Computed values

GFN1-xTB (tight binding) gives substitutional Sb on the S site in NbWS2Se2 [P-6m2] (1/8 substitution) (remark: doubtful: it relaxed to a cell whose proportions differ from the given one's by over 8%) an average DOS within approximately ±0.4 eV of the Fermi level of 0.456 states/eV per atom.

rev-vdW-DF2 predicts that substitutional Hf on the Ti site in TiCrC2 [R-3m] (1/7 substitution) (remark: doubtful: the result may owe much to the strain of another method's geometry) has an average DOS within approximately ±0.4 eV of the Fermi level of 0.658 states/eV per atom, a spin polarization P close to the Fermi level of 14.63 %, a total spin magnetic moment of the cell of 2.095 Bohr magnetons and a largest atomic spin magnetic moment of 1.105 Bohr magnetons.

PBEsol predicts that CdPd15Si8 [Cm] has an average DOS within approximately ±0.4 eV of the Fermi level of 0.231 states/eV per atom.

PBEsol predicts that substitutional Ga on the Al site in CaAl2Si2 [P-3m1] (16.7% Ga-doped) has an average DOS within approximately ±0.4 eV of the Fermi level of 0.162 states/eV per atom.

PBEsol predicts that a neutral vacant Zr site in MgCu2-type ZrZn2 (24 atoms per supercell) has an average DOS within approximately ±0.4 eV of the Fermi level of 0.774 states/eV per atom.

PBE gives β-thallium (remark: doubtful) an average DOS within approximately ±0.4 eV of the Fermi level of 0.576 states/eV per atom.

PBE predicts that Cu4Zn [P-6m2] (remark: doubtful) has an average DOS within approximately ±0.4 eV of the Fermi level of 0.307 states/eV per atom.

PBE predicts that Hf2Zr3VN6 [C2] has an average DOS within approximately ±0.4 eV of the Fermi level of 0.383 states/eV per atom.